Calculated properties

We ran harmonic transition-state theory on optB88-vdW//rev-vdW-DF2 on the reaction Ru(cymene)(chd)* + O* → Ru(cyclo[C(CH(CH3)2)CHCHC(CH2)CHCH])(chd)* + OH* on Ru(0001) (chd: 1,3-cyclohexadiene, cymene: p-cymene) (remark: the same calculation in rev-vdW-DF2 missed its lab check on barriers) and found that its common logarithm of the rate constant of the forward reaction in s⁻¹ per site, at 200 °C and unit coverages is -1.1, its common logarithm of the rate constant of the forward reaction in s⁻¹ per site, at 300 °C and unit coverages is 1.4, its common logarithm of the rate constant of the forward reaction in s⁻¹ per site, at 400 °C and unit coverages is 3.1 and its log10 of the reverse reaction rate per site in s⁻¹ at unit coverages and 300 °C is -15.8. We ran harmonic transition-state theory on optB88-vdW//rev-vdW-DF2 on the reaction H2* → 2 H* on Mo(110) precovered with 3.6 Br per nm² (1.12 nm² cell) (remark: the same calculation in rev-vdW-DF2 missed its lab check on clean surfaces' barriers) and found that its log10 of the forward rate coefficient in s⁻¹ at 200 °C is 12.7, its log10 of the forward rate coefficient in s⁻¹ at 300 °C is 12.8, its log10 of the forward rate coefficient in s⁻¹ at 400 °C is 12.9, its log10 of the reverse reaction rate per site in s⁻¹ at unit coverages and 300 °C is 4.9 and its base-10 logarithm of the reaction probability per incident gas molecule at 300 °C, if not blocked by the layer is -0.1.